Simulation summary

With r²SCAN, we obtain for the Zr-Au-In compound ZrAuIn in #216 a Zr RMS displacement per axis at 0 K of 0.035 Å, an Au RMS displacement per axis at 0 K of 0.030 Å and an In RMS displacement per axis at 0 K of 0.036 Å. Calculations on melilite-type Ba2MgGe2O7 with r²SCAN yield a Ba RMS displacement per axis at 0 K of 0.038 Å, a Mg RMS displacement per axis at 0 K of 0.051 Å, a Ge RMS displacement per axis at 0 K of 0.037 Å and an O RMS displacement per axis at 0 K of 0.061 Å. Calculations on rubidium tetrafluoroaluminate in #59 with r²SCAN yield a Rb RMS displacement per axis at 0 K of 0.051 Å, an Al RMS displacement per axis at 0 K of 0.044 Å and a F RMS displacement per axis at 0 K of 0.064 Å. Calculations on sillimanite (Al2SiO5) in Pnma with r²SCAN yield an Al RMS displacement per axis at 0 K of 0.042 Å, a Si RMS displacement per axis at 0 K of 0.039 Å and an O RMS displacement per axis at 0 K of 0.053 Å. With r²SCAN, we obtain for the W-Ru compound WRu3 in #194 a W RMS displacement per axis at 0 K of 0.028 Å and a Ru RMS displacement per axis at 0 K of 0.031 Å. Calculations on neodymium nickel germanide (NdNi2Ge2) in #139 with r²SCAN yield a Nd RMS displacement per axis at 0 K of 0.034 Å, a Ni RMS displacement per axis at 0 K of 0.047 Å and a Ge RMS displacement per axis at 0 K of 0.041 Å. With r2SCAN+U, we obtain for calcium nickel titanium oxide (Ca2NiTiO6) in #148 a Ca RMS displacement per axis at 0 K of 0.050 Å, a Ni RMS displacement per axis at 0 K of 0.031 Å, a Ti RMS displacement per axis at 0 K of 0.038 Å and an O RMS displacement per axis at 0 K of 0.058 Å. With r²SCAN, we obtain for Cu2GaBSe4 in I-4 a Cu RMS displacement per axis at 0 K of 0.051 Å, a Ga RMS displacement per axis at 0 K of 0.043 Å, a B RMS displacement per axis at 0 K of 0.060 Å and a Se RMS displacement per axis at 0 K of 0.039 Å. Calculations on Ca2MnSbO6 in #2 with r2SCAN+U yield a Ca RMS displacement per axis at 0 K of 0.048 Å, a Mn RMS displacement per axis at 0 K of 0.037 Å, a Sb RMS displacement per axis at 0 K of 0.028 Å and an O RMS displacement per axis at 0 K of 0.056 Å. With r²SCAN, we obtain for YAg2 in I4/mmm an Y RMS displacement per axis at 0 K of 0.040 Å and an Ag RMS displacement per axis at 0 K of 0.044 Å. With r²SCAN, we obtain for Fe2P-type Pd2Ge a Pd RMS displacement per axis at 0 K of 0.040 Å and a Ge RMS displacement per axis at 0 K of 0.042 Å. Calculations on Ba2TiSnO6 in Fm-3m with r²SCAN yield a Ba RMS displacement per axis at 0 K of 0.034 Å, a Ti RMS displacement per axis at 0 K of 0.038 Å, a Sn RMS displacement per axis at 0 K of 0.028 Å and an O RMS displacement per axis at 0 K of 0.057 Å. Calculations on InBS2 in R-3m with r²SCAN yield an In RMS displacement per axis at 0 K of 0.058 Å, a B RMS displacement per axis at 0 K of 0.061 Å and a S RMS displacement per axis at 0 K of 0.054 Å. With r2SCAN+rVV10, we obtain for GeSe in R-3m a Ge RMS displacement per axis at 0 K of 0.047 Å and a Se RMS displacement per axis at 0 K of 0.045 Å. Calculations on La6CrGe2S14 in #1 with r²SCAN yield a La RMS displacement per axis at 0 K of 0.037 Å, a Cr RMS displacement per axis at 0 K of 0.051 Å, a Ge RMS displacement per axis at 0 K of 0.040 Å and a S RMS displacement per axis at 0 K of 0.053 Å. Calculations on rubidium lutetium oxide (RbLuO2) in #166 with r²SCAN yield a Rb RMS displacement per axis at 0 K of 0.045 Å, a Lu RMS displacement per axis at 0 K of 0.029 Å and an O RMS displacement per axis at 0 K of 0.056 Å.